At the r2SCAN level, Lu2CrO6 (I-42m) shows a formation energy of -2.97 eV/atom.